Computed values

Ti4CO2 (R-3m) by r²SCAN+rVV10 => magnetic moment 0.00 μB per atom
Nd3Pr (I4/mmm) by r²SCAN => volume 35.8 Å³ per atom
VFeLa2O6 (P2_1/c), element: V by PBEsol+U+V => mean U by linear response 6.15 eV, mean V to the ligands by linear response 0.99 eV, d share of the valence-band top by PBEsol+U+V 41 %
Zr2AgNaN2S2 (Pm) by r²SCANh => formation energy -1.52 eV per atom
InCo2Sc (Fm-3m) by r²SCAN => largest atomic moment 1.44 μB, magnetisation 0.00 T, size of the spin polarisation at Fermi level 0.00 %, lead of parallel spins over the best other order -138 meV per magnetic atom
MnSr2OS3 (P1) by r²SCAN => density 3.54 g/cm³, energy above competing phases 60 meV/atom, cohesive energy 4.66 eV/atom
ordered Zr1.5Ti0.5O3 (R3) by r²SCAN => magnetic moment 0.00 μB per atom
OsFeO4 (P2_12_12), couplings: orders-hse06, transition: Néel, kelvin: 300 by HSE06 fit to orders, Monte Carlo (remark: classical, and 1200 K with the quantum factor) => Néel temperature by the fit to orders in HSE06 768 K
Zn4CdNi3(110) slab (I-42m), non-spin-polarized by r²SCAN+rVV10 (remark: perhaps lowered by a distortion) => surface energy 0.38 J/m²
BeTe4SeO10F4 (Pm) by HSE06+D3 => magnetic moment 0.00 μB per atom
BiPbCs (P2_12_12_1) by r²SCAN => magnetic moment 0.00 μB per atom
Sr2Sc2Se5 (C2/c) by r²SCAN => volume 28.0 Å³ per atom